Nb₃Si₂ (space group P4/mbm, #127), -3% biaxial strain in the (110) plane by PET-OMat-S (machine-learned potential) => energy relative to the unstrained cell 31.04 meV/atom, mean in-plane stress, positive in tension -10.67 GPa
wolframite indium orthotantalate (space group P2/c, #13), +0.5% biaxial strain in the (001) plane by PET-OMat-S (machine-learned potential) => energy relative to the unstrained cell 0.513 meV/atom, mean in-plane stress, positive in tension 1.304 GPa
ZrSnTe4 (space group Cmc21), +1.5% uniaxial strain along [010] by rev-vdW-DF2 => energy relative to the unstrained cell 0.467 meV/atom, uniaxial stress, positive in tension 0.324 GPa
Hf₂N₃W₂ (space group Imm2, #44), -3% biaxial strain in the (010) plane by MACE-MPA-0 (machine-learned potential) => energy relative to the unstrained cell 39.43 meV/atom, mean in-plane stress, positive in tension -19.24 GPa